[GGA-PBEsol] TaIrPtZn (I-4m2): atomic volume = 15 Å³/atom